Simulation summary

- initially clean Si(100)-p(2×2) (asymmetric dimers) with 1.7 Br/nm² added, recoil ejection of Br from the surface, kick along the outward normal to the Br atom, which has 1 Br-Si bond to the surface and is outermost, 1.18 nm² cell at 0 K: r2SCAN Br–Si bond length to the surface before the recoil 2.24 Å, atoms-in-molecules (AIM) charge on the kicked Br before the impulse -0.67 e